{"compound": "Co at the Σ3 (111)[1-10] symmetric tilt grain boundary (coherent twin) in fcc Cu", "system": "substituting for Cu, 3.01 solute atoms per nm²", "method": "LDA + Landauer transport", "remark": "the same calculation in r2SCAN missed its lab check on pure metals' clean boundaries; the solute hardly binds there; the solute's site lies off the boundary plane; the functionals differ widely on the added resistance; what a magnetic solute adds depends strongly on the functional; may not be converged", "specific resistance of one spin channel alone (spin up) [fΩ m²]": 0.195, "specific resistance of one spin channel alone (spin down) [fΩ m²]": 0.978}